First-principles data

| crystal | space group | system | theory | remark | result |
|---|---|---|---|---|---|
| Cd2Zn2PSeSBr | Pc | - | r²SCAN | - | modulus of elasticity in shear 18 GPa; elastic modulus 49 GPa |
| Mg2GeSe4 | I-4 | - | derived from HSE06, and from the study of doping limits (r²SCAN+rVV10, against HSE06's band edges) | - | energy difference between the n-type and p-type doping limits 1.60 eV |
| Si14B4C17 | R3m | - | HSE06 | - | cell volume per atom 10.0 Å^3/atom |
| Mg3AsN | P63/mmc | - | r²SCAN | - | ΔHf -0.85 eV/atom |
| Cd3AsI2Br | Pm | - | r²SCAN+rVV10 | - | density 4.95 g/cm³; energy above the convex hull of competing phases 33 meV atom⁻¹; atomization energy per atom 2.19 eV/atom |
| Ba4ZnInNb2O12 | P4/mmm | - | r²SCAN | - | ΔHf -2.77 eV/atom |
| Mn3O2(TeO3)2 | C2/c | - | r²SCAN+U+rVV10 | - | ΔHf -1.61 eV/atom |
| Cu3TiTe4 | P-43m | (100) surface | RPBE | on (100), next to Te | E_ads(dissociated H2, adjacent fragments, RPBE) 0.65 eV |
| Mg3Sc4O6N2 | I4/mmm | - | r²SCAN | - | net spin moment 0.00 Bohr magnetons per atom |
| MgNi4O8 | R-3m | (0001) surface | r²SCAN+U+rVV10 | about 1.9 eV more on a face of like energy; a learned potential puts a cut that couldn't be used 0.11 J/m² lower | depth of the conduction band minimum below the vacuum level in semilocal DFT 3.73 eV; semilocal ionization energy 4.48 eV |
| K2Pd3Se4 | Fmmm | - | HSE06 | - | calculated band gap Eg 1.46 eV |
| RbY2AsTe2 | P-3m1 | - | r²SCAN+rVV10 | - | modulus of elasticity in shear 28 GPa; elastic modulus 69 GPa |